{"compound": "Nb₂Pd₉In", "space_group": "#123", "method": "PBEsol", "density of electronic states g(E) within roughly 0.4 eV on either side of the Fermi level [states/eV per atom]": 0.765}
{"compound": "TaPtSe₂Te₂", "space_group": "#164", "system": "Bi replacing Se, substituted fraction x = 1/8", "method": "optB88-vdW", "density of electronic states g(E) within roughly 0.4 eV on either side of the Fermi level [states/eV per atom]": 0.457}
{"compound": "Hf2TiVTa4Ge4", "space_group": "Amm2", "method": "PBEsol", "density of electronic states g(E) within roughly 0.4 eV on either side of the Fermi level [states/eV per atom]": 0.555, "Γ-point frequency of the computational cell's topmost phonon branch [1/cm]": 274.2}
{"compound": "PdCuAsO", "space_group": "#129", "method": "revTPSS", "density of electronic states g(E) within roughly 0.4 eV on either side of the Fermi level [states/eV per atom]": 0.549}